Computed values

compound	symmetry	case	functional	theoretical band gap [eV]	expt.
TiMo2NiSi4	Pm	-3% uniaxial strain along [100]	LDA (VWN)	0.0	-
Fe<sub>2</sub>CoNi<sub>3</sub>B<sub>6</sub>	Amm2	-	DFT-LDA	0.0	-
CsHgAs<sub>3</sub>O<sub>6</sub>	R3	+2% biaxial strain in the (0001) plane	HSE06@PBE	2.5	-
Bi<sub>2</sub>RuFeO<sub>6</sub>	R3	-	TPSS	0.0	-
GeSiP2	P3m1	-	GW (G0W0@PBE)	1.5	-
WSeTe	P-6m2	-	HSE06@PBE	1.2	-
ilmenite-type MgSiO<sub>3</sub>	-	-	PBE+D3(BJ)	5.8	MgSiO3 (enstatite, Pbca): band gap = 8.8 eV (300 K, normal-incidence specular reflectance)
TlO<sub>4</sub>Cl	F-43m	-	DFT (PBE)	4.6	-